First-principles data

ωB97M-V/SMD//B3LYP-D4 run on aqueous cleavage of the Si-O bond of Si(OH)3-OSO2OH (a cluster model of SiO2 in sulfuric acid) by OH⁻ with N(CH3)4⁺, associative mechanism, 3 additional explicit waters, preformed etchant complex at 1 mol/L (remark: this method missed its lab check; rough, as its top isn't a saddle) finished: effective activation Gibbs energy at 25 °C (maximum rise above the lowest preceding minimum, reactants included) = 42.9 kJ/mol, log10 of the pseudo-first-order Eyring rate constant per bond in s⁻¹ at 25 °C and 1 mol/L preassociated etchant = 5.3
rev-vdW-DF2//r2SCAN+rVV10 run on NiCl2(10-14) with an extra NiCl2 formula unit, reaction Ni* + 2 Cl* + 2 H(Me2amd)(g) → Ni(Me2amd)2(g) + 2 HCl(g) (Me2amd = N,N'-dimethylacetamidinate) at the added Ni atom (originally bonded to 4 Cl), 1.44 nm² surface cell (remark: r2SCAN+rVV10 missed its lab check on which materials etch; its electronic state is in doubt) finished: total reaction energy per atom removed = 0.97 eV
RPBE//rev-vdW-DF2 run on SiH3CH3* → CH3* + SiH3* on NiSi2(111) with Si termination and a PF3 precoverage of 1.7 per nm², surface cell area 1.15 nm² (remark: it binds differently on the clean surface) finished: ETS(covered) − ETS(clean), both relative to the gas phase = 0.06 eV
DFT (r2SCAN) run on H interface diffusion at the Cu(111) ∥ Ru(0001) CSL interface, CSL-type match of 13:12 surface cells, in-plane rotation 16.1°, Ru strain -2.7% and -2.7% (remark: this method missed its lab check; an idealized interface) finished: relative energy of substitutional H, referenced to the most stable H state there = 0.12 eV, interstitial H energy relative to the most stable H site there = 0.00 eV
DFT (r2SCAN) run on amorphous indium zinc oxide with an atomic In:Zn ratio of 1:5, O atom (bonded to 2 In and 2 Zn; 2.81 Å from the defect) at an O vacancy holding one H (charge +1; as H on metal; the missing O was bonded to 2 In and 2 Zn; nearest metals Zn at 1.9 Å, In at 2.2 Å, In at 2.4 Å, Zn at 2.7 Å and Zn at 3.6 Å) (remark: not checked against measurements; a learned potential made the glass; without the cell's charged background, about 0.2 eV higher per unit of positive charge; with the core hole its sign may differ) finished: initial-state O 1s core-level binding energy shift relative to the O average in the defect-free film = -0.16 eV, initial-state O 1s core-level shift (CLS) from the same atom's binding energy in the pristine structure = 0.02 eV
harmonic transition-state theory on optB88-vdW//rev-vdW-DF2 run on reaction Ni(CH2CHCH2)(Cp)* → Ni(Cp)* + CH2CHCH2* on Ni-terminated δ-Ni2Si(100) (axes b < a < c) precovered with 3.8 Cl per nm², surface cell area 1.05 nm² (remark: the same calculation in rev-vdW-DF2 missed its lab check on clean surfaces' barriers; the barrier may be too high, as the path starts above the reactants' lowest state; the layer rearranges into a higher form than its reference, and a lower one may exist; may be too fast, as any rise to the separated fragments isn't counted) finished: log10 of the reactive sticking probability at 300 °C, assuming no blocking by the layer = 0.0
RPBE on r2SCAN geometries run on W-site B in amorphous W4N, mean value over the sites sampled (remark: not checked against measurements; a learned potential made the glass; some hops don't start from their lowest state; sites were chosen for an easy hop of the host's atom) finished: attractive interaction energy with a neighbouring W vacancy (negative if repulsive) = -0.32 eV, activation barrier for a jump into an adjacent vacant W site = 0.66 eV, activation energy of the vacancy hop relative to that of W itself (difference in barriers minus vacancy binding) = -0.03 eV
r2SCAN+rVV10 run on wurtzite-phase Zn0.67Mg0.33O (0001) layer between two grounded N-terminated HfN (111) contacts, film thickness 8 cation planes, less abundant cation ordered in zigzag chains, rock-salt-structured HfN strained in-plane to match the film, atomically sharp interfaces, single-domain state (remark: not checked against measurements; an electrode reconstructed; a band edge is near the Fermi level in r2SCAN+rVV10, so carriers may spill into the film) finished: out-of-plane polarization at the film center normalized to the bulk value = 97 %
DFT (PBEsol) run on RuSi in Pm-3m, under a constant hydrostatic tension of 2 GPa, in tension along [111], other stresses relaxed, stress and strain counted from the hydrostatic state finished: σ_true at 1% tensile strain = 2.02 GPa, σ_true at 2.5% tensile strain = 5.09 GPa, σ_true at 5% tensile strain = 9.60 GPa
DD-PBE0 on HSE06 geometries run on sapphire (aluminium oxide), vanadium replacing aluminum, charge +1, spin 1/2, about C1 symmetry, nucleus: Al with 6 O at 1.83 to 2.00 Å, 2.83 Å from the atom with the most spin (remark: the sign means little, as η is near 1) finished: ²⁷Al quadrupolar coupling constant = -2.09 MHz
HSE06 ΔSCF on r2SCAN geometries run on amorphous indium gallium oxide with an atomic In:Ga ratio of 2:1, O atom (neighbours Ga at 1.86 Å (which has 4 O), In at 2.17 Å (5 O), In at 2.22 Å (7 O), In at 2.41 Å (7 O)), sample 4, generated by quenching, no defect introduced (remark: not checked against measurements; a learned potential made the glass) finished: O 1s core-level binding energy shift relative to the O average in the defect-free film = -0.08 eV
RPBE+D4 run on Co at the coherent interface of Cu(111) with two sheets of h-BN, one solute atom per 0.66 nm², matched at 1:1 surface cells, rotated by 0°, BN strained by 0.7% and 0.7% (remark: the same calculation in r2SCAN missed its lab check; an idealized interface, with no sites tried inside the BN; its dispersion energy is unsure; its electronic state is unsure) finished: effect of solute on work of separation, per solute atom, Rice-Wang (positive = cohesion-enhancing, negative = embrittling), Cu-side fracture surface carrying the solute = 0.02 eV